Calculations on the antipolar Pbca phase of ZrO2 with Mg substituted on 3.12% of the cation sites and 1.56% of the O sites vacant for charge compensation (clamped to the polar phase's (111) plane at +2% biaxial strain, in its own lowest orientation, one quasi-random Zr31MgO63 cell) with r2SCAN+rVV10 (remark: not checked against measurements) yield a shortest lattice parameter of the pseudocubic cell of 5.087 Å, an intermediate pseudocubic lattice parameter of 5.128 Å and a length of the longest pseudocubic cell edge of 5.307 Å. Calculations on an O atom (bonded to 1 In and 3 Zn; 3.51 Å from the defect) at interstitial H (charge -1; as a hydroxyl; nearest metals Zn at 2.4 Å, Zn at 2.4 Å, Zn at 2.5 Å, In at 2.7 Å and In at 3.0 Å) in amorphous InZnO_x (In/Zn = 1/1) with LAK on r2SCAN geometries (remark: such values missed their lab check; a learned potential made the glass; it may ionize in a larger cell; metals trap two of the electrons, and in HSE06 such forms are almost never as stable as charge +1) yield a ¹⁷O quadrupolar coupling constant C_Q of 3.22 MHz. With r2SCAN-D4/SMD//B3LYP-D4, we obtain for the GaCl2(H2O)-NH2 + H2O2 reaction in water (Ga–N bond oxidation, cluster model of GaN) (3 further explicit waters, etchant at 1 mol/L, multistep oxidation) (remark: this method missed its lab check; the change with temperature is unreliable; the metal has fewer neighbors than in many solids, so may react far more easily than its film; the metal may hold too few waters; ωB97M-V's barriers on metals are below measured ones) a log10(k_Eyring/s⁻¹) per bond at 80 °C with 1 mol/L etchant of -6.1. Calculations on Si dangling bond back-bonded to two Si and one O near the HfSiO4/Si(001) interface (0.7 Å into the Si from interface 1, the upper (001) face of Si against HfSiO4) with HSE06 hybrid DFT (remark: one site in one model; this method failed its lab check; includes rebonding) yield a vertical CTL (0 → -1) referenced to the Si VBM of 1.51 eV, a lattice relaxation energy following the vertical 0 → -1 transition of 0.45 eV, a vertical CTL (-1 → 0) referenced to the Si VBM of 0.50 eV, a lattice relaxation energy following the vertical -1 → 0 transition of 0.56 eV and a 1D configuration coordinate offset ΔQ, charge states 0/-1 of 3.9 amu^½ Å.